formula & case & functional & remark & result \\
\hline
two-atom system of uncharged As and Xe in free space & lowest electronic state found, spin-unrestricted & scalar-relativistic Hartree-Fock & unlike r2SCAN's & net number of unpaired spins (0.35 Å apart) 3; net number of unpaired spins (0.5 Å apart) 5 \\
gaseous Mo(NtBu)2Br & name: bromobis(tert-butylimido)molybdenum & PBE0-D3(BJ)//ωB97X-D3(BJ) & not checked against measurements & vertical ionization energy 7.65 eV; adiabatic ionization energy 7.16 eV; vertical electron affinity 1.32 eV; adiabatic electron affinity 1.53 eV; anion vertical detachment energy 1.55 eV \\
am-InGaZnO4 & Zn atom (bonded to 4 O; 3.16 Å from the defect) at an O vacancy (charge 0; the missing O was bonded to 2 In, 1 Ga and 1 Zn; nearest metals Ga at 1.4 Å, In at 2.0 Å, Zn at 2.5 Å, In at 2.7 Å and Zn at 3.2 Å) & HSE06 on r2SCAN geometries & such values missed their lab check; a learned potential made the glass & quadrupole coupling C_Q of ⁶⁷Zn 16.6 MHz \\
CHC(O)CHC* dissociation into CCHCO* and CH* on Mo(110) & - & RPBE//rev-vdW-DF2 & - & activation barrier from the adsorbed reactant 0.55 eV \\